[r2SCAN meta-GGA] YRu2Si2 (I4/mmm), on the lattice of LaRu2Si2: ρλ along the c-axis = 11.13 10⁻¹⁶ Ω m²
[DFT (PBEsol)] rhombohedral C2NbTaV (R3m): ρλ along the c-axis = 10.88 10⁻¹⁶ Ω m²